Calculated properties

Formula, Case, Theory, Remark, Result
amorphous 10:1:1 indium-gallium-zinc oxide, "In atom (bonded to 5 O at 2.08 to 2.19 Å) (the lower in coupling of 2 such), quenched sample no. 4, free of defects", r2SCAN, "such values missed their lab check, which had only other elements; a learned potential made the glass; the sign means little, as η is near 1", ¹¹⁵In quadrupolar coupling constant C_Q 191 MHz; quadrupolar asymmetry 0.94
gas-phase reaction In(hfac) → In + hfac, hfac: hexafluoroacetylacetonato, PBE0-D3(BJ), not checked against measurements; spin-orbit coupling is treated only roughly, enthalpy of bond dissociation at 298 K 405.7 kJ/mol; ΔS_rxn at 298 K and 1 bar 143 J/(mol K)
Sn at the Σ7 (321)/[-111] symmetric tilt GB in bcc Mo, 1 solute atom per 0.93 nm², r2SCAN, this method missed its lab check, min E_seg vs. substitutional solute in bulk Mo (E_seg < 0: segregation favored) -0.88 eV
Zn_i in a-SiCN:H ([H] = 21 at.%), mean of per-cell minimum-energy sites, r2SCAN, not checked against measurements; the glass is a bond-switching model; the guest binds to a flaw of the glass in some cells, transition level (2+/0) above E_v 0.56 eV